First-principles data

Task: estimate the DFT (r2SCAN) result for scandium zirconate in No. 2.
Answer: averaged Sc self-IFC 234 N/m, averaged Zr self-IFC 352 N/m and averaged O self-IFC 202 N/m